{"formula": "zinc blende CSi", "case": "C-on-Si antisite defect next to a substitutional O impurity at the C site, 3C polytype, charge +1, spin 1/2, about C3v symmetry, nucleus: Si with 4 C at 1.87 to 1.92 Å, 2.67 Å from the atom with the most spin, mean of 3 alike", "xc": "hybrid DFT (HSE06)", "net unpaired spin inside the atomic Voronoi polyhedron [electrons]": 0.032, "s-orbital spin population in the atom's PAW sphere [electrons]": 0.005, "site-projected net spin of p character (PAW sphere) [electrons]": 0.008, "d-projected spin magnetization within the atom's PAW sphere [electrons]": 0.006}
{"formula": "baddeleyite-type HfO2", "case": "substitutional C impurity at the O site next to a substitutional Sc impurity at the Hf site, charge +2, spin 1/2, on the O site with 3 Hf at a mean 2.08 Å, about C1 symmetry, nucleus: Sc with 6 O at 2.04 to 2.24 Å and 1 C at 2.65 Å, part of the defect, 2.65 Å from the atom with the most spin", "xc": "PBEsol on HSE06 geometries", "net unpaired spin inside the atomic Voronoi polyhedron [electrons]": 0.006}